formula & space group & system & functional & remark & calculated band gap [eV] \\
\hline
GaAlAsSb & R3m & under biaxial strain of +2% in the (10-10) plane & HSE06@PBE & - & 0.72 \\
GaAlN2 & P3m1 & -0.75% axial strain in the [11-20] direction & LDA & - & 3.04 \\
Ta3Ru2Rh2Co5 & Pmm2 & under biaxial strain of -3% in the (001) plane & PBE & - & 0.00 \\
Pb3HfTi2O9 & P4mm & - & PBE & doubtful: it relaxed to a cell whose proportions differ from the given one's by over 8% & 1.70 \\